crystal; space group; functional; result
Sn7F16; C2/c; r2SCAN+rVV10; formation energy -2.52 eV atom⁻¹
RbLaSe2; P63/mmc; r2SCAN+rVV10; "mean Rb Bader volume 29.1 Å3; mean La Bader volume 22.5 Å3; mean Se Bader volume 41.0 Å3"